{"compound": "zinc-blende carborundum", "system": "Mn_Si, 3C polytype, charge -1, spin 2, about Cs symmetry, nucleus: Mn with 4 C at 2.01 to 2.02 Å, part of the defect and with the most spin", "method": "PBEsol on HSE06 geometries", "net spin on the atom (in its Voronoi cell) [electrons]": 3.041}
{"compound": "hexagonal lanthanum(III) oxide", "space_group": "P3̄m1", "system": "Al_La–V_O, charge -2, spin 1, on the O site with 4 La at a mean 2.39 Å, about C1 symmetry, nucleus: La with 6 O at 2.38 to 2.85 Å, 3.92 Å from the atom with the most spin", "method": "DFT-HSE06", "remark": "the ground state is unsure; probably depends on the cell's size", "net spin on the atom (in its Voronoi cell) [electrons]": 0.173, "net s spin on the atom (in its PAW sphere) [electrons]": 0.002, "net p spin on the atom (in its PAW sphere) [electrons]": 0.008, "net d spin on the atom (in its PAW sphere) [electrons]": 0.057, "net f spin on the atom (in its PAW sphere) [electrons]": 0.011}
{"compound": "gallium(III) phosphide (GaP)", "system": "Cd_Ga–Mg_Ga, charge -1, spin 1/2, about Cs symmetry, nucleus: P with 4 Ga at 2.35 to 2.37 Å, 3.75 Å from the atom with the most spin, mean of 2 alike", "method": "r2SCAN on HSE06 geometries", "net spin on the atom (in its Voronoi cell) [electrons]": 0.020}
{"compound": "wurtzite AlN", "space_group": "P63mc", "system": "Hf on Al's site next to a vacancy of Al, charge -1, spin 1/2, about C1 symmetry, nucleus: Al with 4 N at 1.87 to 1.90 Å, 1.87 Å from the atom with the most spin", "method": "DFT-HSE06", "net spin on the atom (in its Voronoi cell) [electrons]": 0.000, "net s spin on the atom (in its PAW sphere) [electrons]": -0.003, "net p spin on the atom (in its PAW sphere) [electrons]": -0.005, "net d spin on the atom (in its PAW sphere) [electrons]": 0.004}
{"compound": "rutile SnO2", "space_group": "P42/mnm", "system": "Pd on Sn's site, charge -1, spin 1/2, about C2h symmetry, nucleus: Sn with 6 O at 2.05 to 2.09 Å, 3.68 Å from the atom with the most spin, mean of 2 alike", "method": "DD-PBE0 on HSE06 geometries", "net spin on the atom (in its Voronoi cell) [electrons]": 0.001}
{"compound": "elemental silicon (Si)", "system": "Ga_Si–Se_Si, charge 0, spin 1/2, about C3v symmetry, nucleus: Si with 4 Si at 2.36 Å, 5.84 Å from the atom with the most spin, mean of 3 alike", "method": "r2SCAN on HSE06 geometries", "remark": "probably depends on the cell's size", "net spin on the atom (in its Voronoi cell) [electrons]": 0.005}
{"compound": "magnesia (MgO)", "system": "Ag_Mg, charge +2, spin 1/2, about D4h symmetry, nucleus: Mg with 6 O at 2.05 to 2.17 Å, 3.03 Å from the atom with the most spin, mean of 8 alike", "method": "DFT-HSE06", "net spin on the atom (in its Voronoi cell) [electrons]": -0.002}
{"compound": "polar orthorhombic hafnium dioxide", "space_group": "Pca2₁", "system": "Ta_Hf, charge -2, spin 1/2, about C1 symmetry, nucleus: Ta with 6 O at 2.06 to 2.37 Å, part of the defect and with the most spin", "method": "DFT-HSE06", "remark": "this charge is never the stable one; the electron may be partly the host's own", "net spin on the atom (in its Voronoi cell) [electrons]": 0.641, "net s spin on the atom (in its PAW sphere) [electrons]": 0.108, "net p spin on the atom (in its PAW sphere) [electrons]": 0.001, "net d spin on the atom (in its PAW sphere) [electrons]": 0.586, "net f spin on the atom (in its PAW sphere) [electrons]": 0.001}
{"compound": "monoclinic zirconium oxide", "space_group": "P2₁/c", "system": "substitutional vanadium impurity at the Zr site, charge 0, spin 1/2, about C1 symmetry, nucleus: Zr with 7 O at 2.04 to 2.29 Å, 3.15 Å from the atom with the most spin", "method": "r2SCAN on HSE06 geometries", "net spin on the atom (in its Voronoi cell) [electrons]": 0.003}
{"compound": "ordered Hf₀.₅Zr₀.₅O₂", "space_group": "Pc", "system": "Ta_Hf, polar orthorhombic phase, Hf and Zr in alternate (001) planes, charge -1, spin 1, about C1 symmetry, nucleus: Hf with 7 O at 2.05 to 2.22 Å, 3.48 Å from the atom with the most spin", "method": "DFT-HSE06", "net spin on the atom (in its Voronoi cell) [electrons]": 0.010, "net s spin on the atom (in its PAW sphere) [electrons]": 0.001, "net d spin on the atom (in its PAW sphere) [electrons]": 0.009}
{"compound": "β-trisilicon tetranitride", "system": "Hg_Si, charge -1, spin 1/2, about Cs symmetry, nucleus: Hg with 4 N at 2.07 to 2.16 Å, part of the defect, 2.16 Å from the atom with the most spin", "method": "PBEsol on HSE06 geometries", "net spin on the atom (in its Voronoi cell) [electrons]": 0.148}
{"compound": "bixbyite In2O3", "space_group": "Ia-3", "system": "Al on In's site next to Mo on In's site, charge +1, spin 1, on the In site with 6 O at a mean 2.18 Å and the In site with 6 O at a mean 2.19 Å, about C1 symmetry, nucleus: Mo with 6 O at 2.01 to 2.17 Å, part of the defect and with the most spin", "method": "DFT-HSE06", "net spin on the atom (in its Voronoi cell) [electrons]": 1.635, "net s spin on the atom (in its PAW sphere) [electrons]": 0.007, "net p spin on the atom (in its PAW sphere) [electrons]": -0.001, "net d spin on the atom (in its PAW sphere) [electrons]": 1.487, "net f spin on the atom (in its PAW sphere) [electrons]": 0.001}
{"compound": "alpha-Al2O3", "space_group": "R-3c", "system": "La on Al's site next to Zr on Al's site, charge +2, spin 1/2, about C1 symmetry, nucleus: La with 11 O at 2.13 to 3.07 Å, part of the defect, 4.13 Å from the atom with the most spin", "method": "DFT-HSE06", "net spin on the atom (in its Voronoi cell) [electrons]": 0.030, "net s spin on the atom (in its PAW sphere) [electrons]": 0.003, "net p spin on the atom (in its PAW sphere) [electrons]": 0.019, "net d spin on the atom (in its PAW sphere) [electrons]": 0.009, "net f spin on the atom (in its PAW sphere) [electrons]": 0.002}
{"compound": "tetragonal strontium titanium oxide", "system": "Tc_Ti, charge 0, spin 3/2, about C1 symmetry, nucleus: Tc with 6 O at 1.97 to 2.00 Å, part of the defect and with the most spin", "method": "PBEsol on HSE06 geometries", "remark": "some of the distortion may be the host's own", "net spin on the atom (in its Voronoi cell) [electrons]": 1.830}
{"compound": "germanium (Ge)", "system": "Znᵢ, at the measured lattice, charge +1, spin 1/2, about Td symmetry, nucleus: Ge with 4 Ge at 2.44 to 2.45 Å, 5.02 Å from the atom with the most spin, mean of 4 alike", "method": "PBEsol on HSE06 geometries", "remark": "probably depends on the cell's size", "net spin on the atom (in its Voronoi cell) [electrons]": 0.046}
{"compound": "zircon-type hafnium orthosilicate", "system": "F_O–Si_Hf, charge 0, spin 1/2, about C1 symmetry, nucleus: Hf with 8 O at 2.05 to 2.30 Å, 3.17 Å from the atom with the most spin", "method": "DD-PBE0 on HSE06 geometries", "net spin on the atom (in its Voronoi cell) [electrons]": 0.000}
{"compound": "gallium(III) arsenide (GaAs)", "system": "Pt_Ga, charge -2, spin 1/2, about Cs symmetry, nucleus: As with 1 Pt at 2.42 Å and 3 Ga at 2.43 to 2.44 Å, 2.42 Å from the atom with the most spin", "method": "PBEsol on HSE06 geometries", "net spin on the atom (in its Voronoi cell) [electrons]": 0.153}
{"compound": "rutile TiO2", "space_group": "P42/mnm", "system": "F on O's site next to F on O's site, charge 0, spin 1, about C2 symmetry, nucleus: Ti with 6 O at 1.87 to 2.03 Å, 2.87 Å from the atom with the most spin, mean of 2 alike", "method": "r2SCAN on HSE06 geometries", "net spin on the atom (in its Voronoi cell) [electrons]": 0.108}
{"compound": "diamond (carbon)", "system": "Mg_C–Sn_C, charge +2, spin 1, about C3v symmetry, nucleus: C with 4 C at 1.53 to 1.55 Å, 2.37 Å from the atom with the most spin, mean of 3 alike", "method": "r2SCAN on HSE06 geometries", "remark": "probably depends on the cell's size", "net spin on the atom (in its Voronoi cell) [electrons]": 0.022}
{"compound": "zirconium orthosilicate (ZrSiO₄)", "space_group": "I4₁/amd", "system": "F_O–La_Zr, charge -1, spin 1/2, about Cs symmetry, nucleus: La with 7 O at 2.31 to 2.48 Å and 1 F at 2.54 Å, part of the defect, 3.78 Å from the atom with the most spin", "method": "DFT-HSE06", "remark": "this charge is never the stable one", "net spin on the atom (in its Voronoi cell) [electrons]": 0.000}